Computed values

When SrCuCo2F8 (Cmmm, No. 65) is calculated with PBEsol, the elastic Debye temperature is 320.4 K. When a selenium-for-nitrogen substitution in YWN3 (R3c, No. 161) (1 out of 24) is calculated with HSE06, the calculated widest gap near the Fermi level is 1.535 eV, the calculated gap between filled and empty levels is 0.800 eV, the net spin moment of the cell is 1 μB and the largest spin moment on one atom is 0.198 μB.